First-principles data

CdSiSb2 (space group I-42d), Ga_Si defect, 1 of 8 replaced; MACE-MPA-0 (machine-learned potential); substitution energy -0.6 eV
CsAg2Br3 (space group Cmcm), Cl_Br defect (4-fold site), 1 of 12 replaced; GGA-PBEsol; substitution energy -0.1 eV
ScPt6In (space group P4/mmm), Al_In defect, 1 of 4 replaced; MS-PBEl (remark: doubtful: it includes the strain energy of another functional's geometry); substitution energy -1.5 eV
IrGe4 (space group P3_121), Mo_Ge defect (site 1 of 3), 1 of 24 replaced; r²SCAN; substitution energy 0.9 eV
Ag3In4Sn (space group P3m1), Ga substituting for In (next to 3 Ag and 9 In), 1 in 16; GGA-PBEsol; substitution energy 0.0 eV
HfZr4MoN6 (space group P3m1), W_Zr defect (site 1 of 4), 1 of 16 replaced; r2SCAN+SOC (remark: doubtful: it includes the strain energy of another functional's geometry); substitution energy 2.9 eV
InGa4AlP6 (space group C2), Cd_In defect, 1 of 4 replaced; r²SCAN (remark: doubtful); substitution energy 1.2 eV
Ga3AlN3P (space group Pm), Zn substituting for Ga (site 1 of 3), 1 in 12; r2SCAN+D3(BJ)-ATM; substitution energy 0.7 eV
BaMgGa (space group P4/nmm), Si_Ga defect, 1 of 8 replaced; PET-MAD-S 1.6 (machine-learned potential); substitution energy -0.2 eV
HgGa4Sb4Se (space group Cm), Sn_Sb defect (site 4 of 4), 1 of 12 replaced; LDA (remark: doubtful: it includes the strain energy of another functional's geometry); substitution energy 0.6 eV
Ta6VRu (space group I4/mmm), Ag_Ru defect, 1 of 4 replaced; optB88-vdW (remark: doubtful: it includes the strain energy of another functional's geometry); substitution energy 2.5 eV
Ag4SnBi (space group F-43m), Si_Bi defect, 1 of 4 replaced; r²SCAN (remark: doubtful); substitution energy 0.8 eV
MgZn7S5Te3 (space group Cm), Hg_Zn defect (site 4 of 7), 1 of 14 replaced; PET-MAD-S 1.6 (machine-learned potential); substitution energy 1.5 eV
TlPdF3 (space group Pm-3m), Hg_Tl defect, 1 of 8 replaced; r2SCAN+SOC (remark: doubtful); substitution energy 1.9 eV
CsKNa2Te2 (space group P4mm), Br_Te defect (site 2 of 2), 1 of 8 replaced; GGA-PBEsol; substitution energy 0.1 eV
AgCu2PS4 (space group Pmn2_1), Sb_S defect (site 1 of 3), 1 of 16 replaced; r2SCAN+D3(BJ)-ATM; substitution energy 2.2 eV
Fe6BGe2 (space group P-62m), Pb substituting for Ge, 1 in 6; HSE06 (remark: doubtful: it includes the strain energy of another functional's geometry); substitution energy 2.0 eV
tetragonal calcium chloride, Y_Ca defect, 1 of 8 replaced; rMS-RPBEl (remark: doubtful: it includes the strain energy of another functional's geometry); substitution energy 2.0 eV
TiRhCoSn (space group F-43m), Zn substituting for Sn, 1 in 8; r2SCAN+rVV10 (remark: not the ground state); substitution energy 0.3 eV
carbon (space group R-3m), P_C defect (site 1 of 2), 1 of 64 replaced; r2SCAN+rVV10; substitution energy 3.4 eV
Hg2Zn4SeTe5 (space group P3m1), Au substituting for Zn (site 1 of 4), 1 in 12; LDA (remark: doubtful: it includes the strain energy of another functional's geometry); substitution energy 1.2 eV
Ti4SiC2S (space group P-6m2), B_C defect, 1 of 8 replaced; SevenNet-l3i5 (machine-learned potential); substitution energy 0.8 eV
B-tantalum pentoxide, Se_Ta defect, 1 of 12 replaced; r²SCAN; substitution energy 10.1 eV
YbMgSn (space group P31m), In_Sn defect (next to 3 Mg and 6 Yb), 1 of 9 replaced; r²SCAN (remark: doubtful); substitution energy 0.6 eV